Calculated properties

r²SCAN+rVV10 predicts that an O atom (bonded to O and Hf of the surface; accepting an H bond from O) of adsorbed atomic O on OH-terminated m-HfO2(001) (7.6 bridging OH nm⁻²) (surface concentration Γ = 0.95 nm⁻²) has an O–O(surface) bond distance of 1.49 Å, an O–Hf bond length to the surface of 2.07 Å, a H-to-acceptor distance in the hydrogen bond received from oxygen of 1.78 Å and a height h above the top non-H atom of the adsorbate-free slab of 0.6 Å.